Computed values

At the r²SCAN+rVV10 level, Bi3IBr [C2/m] shows a computed band gap E_g of 0.10 eV.
At the DFT (r2SCAN) level, InGeTe3 [R-3] shows a mass per unit volume of 5.66 g cm⁻³, an energy above the convex hull of competing phases of -34 meV atom⁻¹ and a cohesive energy E_c of 2.90 eV/atom.
At the r²SCAN+rVV10 level, AsPSSn [Pmn21, orthorhombic] shows an E_form of -0.21 eV/atom.
At the BEEF-vdW level, CaHf2S4 [P2/m, monoclinic] (compare: mixture) shows a DFT formation energy E_form (BEEF-vdW) of -1.700 eV/atom, a Bayesian error estimate for the energy of formation (BEEF-vdW) of 0.157 eV/atom, an ensemble spread of the energy of decomposition into competing phases of 16 meV atom⁻¹ and an ensemble fraction with E < E(competing-phase mixture) of 0.0 %.
At the r²SCAN+rVV10 level, ILuSi [P-3m1, trigonal] shows a net magnetization of 0.00 μB/atom.
At the r²SCAN+rVV10 level, Zn4TeCl6 [F-43m] shows a mass per unit volume of 2.86 g cm⁻³ and a cohesive energy E_c of 2.78 eV/atom.
According to DFT (r2SCAN), Cu2P5Si9 [Pmm2, orthorhombic] has a net magnetization of 0.00 μB/atom.
At the G0W0 with spin-orbit coupling level, H6MgSr2 [P-3m1, trigonal] shows a computed band gap E_g of 4.87 eV.